{"formula": "Mo₂WS₅Se", "sg": "P3m1, No. 156", "case": "Al_{W}, 1 in 4", "xc": "optB88-vdW", "calculated E_gap (HOMO-LUMO) [eV]": 0.000}
{"formula": "zinc blende InSb", "xc": "HSEsol", "remark": "doubtful: the run may have ended in a false, metastable or unconverged electronic or spin state", "calculated E_gap (HOMO-LUMO) [eV]": 0.197}